Calculated properties

We ran PBEsol on InGa4As5 in #160 (remark: without LO-TO splitting) and found that its highest-frequency Γ mode without LO–TO splitting is 268 cm⁻¹.